Calculated properties

PW91 run on thortveitite-type Zn₂V₂O₇, (110) facet, thickness t = 10.1 Å (remark: doubtful: it includes the strain energy of another functional's geometry) finished: surface energy = 0.4 J/m2
DFT (LDA) run on W₂B in I4/mcm, (101) facet, thickness t = 9.0 Å (remark: doubtful: it includes the strain energy of another functional's geometry) finished: surface energy = 3.9 J/m2
revPBE run on HfTa₂O₆ in I4/mmm, (100) facet, thickness t = 5.3 Å (remark: doubtful: it includes the strain energy of another functional's geometry) finished: surface energy = 1.4 J/m2
DFT (LDA) run on ordered In₀.₂Al₀.₈Sb in R3m, (112̄0) facet, thickness t = 8.8 Å (remark: doubtful: it includes the strain energy of another functional's geometry) finished: surface energy = 0.6 J/m2
PET-OMat-S (machine-learned potential) run on tetragonal PtS, (101) facet, thickness t = 6.0 Å finished: surface energy = 0.6 J/m2
DFT (PBEsol) run on ordered Zr₀.₅Ti₀.₅ in P3̄m1, (101̄0) facet, thickness t = 7.9 Å finished: surface energy = 1.9 J/m2
DFT (PBE) run on BaAu2PbO4 in C2/m, (010) surface, 5.7 Å film finished: surface energy = 0.3 J/m2
DFT (PBE) run on BiSb in P21/m, (010) surface, 6.7 Å film finished: surface energy = 0.4 J/m2